Crystal; Symmetry; Theory; Theoretical lowest direct band-gap energy E_dir [eV]
HgPb3S3Se; #160; LDA; 0.363